Calculations on a (110)-oriented Hf5C2N3 surface [I4/mmm, no. 139] (9.1 Å thick layer) with PBE yield a work function φ of 2.72 eV.

With WC, we obtain for AlGa4B3N4As4 [P3m1, no. 156] a D(E) averaged from about 0.4 eV below to about 0.4 eV above E_F of 0.063 states/eV per atom.

With revPBE+D3(BJ), we obtain for BiRb3 [P6_3/mmc, no. 194] (remark: doubtful: it includes the strain energy of another functional's geometry) a formation energy from the elements of -0.32 eV per atom.

With HSE06, we obtain for GaScMgO4 [R3m, no. 160] a calculated widest DOS gap near the Fermi level E_F of 4.970 eV and a calculated energy of the lowest unoccupied state relative to the highest occupied state of 4.970 eV.